Simulation summary

Crystal  Symmetry  Functional  Calculated band gap [eV]
tetragonal Ca<sub>2</sub>InSnN  P4/mmm  hybrid DFT (HSE06)  0.0
NaTl4In3Br8  R-3m  hybrid DFT (HSE06)  2.0
triclinic Ni<sub>3</sub>(P<sub>2</sub>O<sub>7</sub>)<sub>2</sub>  P1  r2SCAN+U  0.2
orthorhombic FrZnVF<sub>6</sub>  Imma  hybrid DFT (HSE06)  3.7